crystal, case, functional, remark, result
"ZrO₂ with the monoclinic P21/c structure, Sc acceptors on 12.5% of the cation sublattice, O-site vacancies (3.12%) providing charge compensation", "clamped to the polar phase's (111) plane at +2% biaxial strain, in its own lowest orientation, one quasi-random Zr28Sc4O62 cell", DFT (PBEsol), not checked against measurements, shortest lattice parameter of the pseudocubic cell 4.975 Å; intermediate pseudocubic lattice parameter 5.115 Å; largest pseudocubic lattice parameter 5.324 Å
"Ge-H bond breaking of Ge(GeH₃)₃-H, modeling germanium, by water with the help of H₃PO₄ in aqueous medium", "3 further explicit waters, etchant at 1 mol/L, direct path with no adduct", ωB97M-V/SMD//B3LYP-D4, this method missed its lab check, "G(reactant complex) − G(separated reactants) at 25 °C 26.4 kJ mol⁻¹; ΔG‡ vs. separated reactants (Ge–O formation, Ge–H cleavage, 3 H transfers, 25 °C) 156.7 kJ mol⁻¹; ΔG_PC relative to isolated reactants (T = 25 °C) 31.7 kJ mol⁻¹"